{"formula": "BaMoO4", "sg": "Cmcm", "xc": "DFT-r2SCAN", "lowest optical phonon at the zone centre (negative if imaginary) [cm⁻¹]": 20.63}
{"formula": "Al₂ZrO₅", "sg": "#63", "case": "+1% biaxial strain in the (001) plane, other dimensions held", "xc": "DFT-PBEsol", "energy relative to the unstrained cell [meV/atom]": 2.898, "mean in-plane stress, positive in tension [GPa]": 4.084}
{"formula": "GaBNAs", "sg": "#187", "case": "at 1.5 GPa", "xc": "rev-vdW-DF2", "lowest optical phonon at the zone centre (negative if imaginary) [cm⁻¹]": 18.08}
{"formula": "CsLi2SbBr6", "sg": "R-3", "xc": "optB88-vdW", "bulk modulus [GPa]": 17}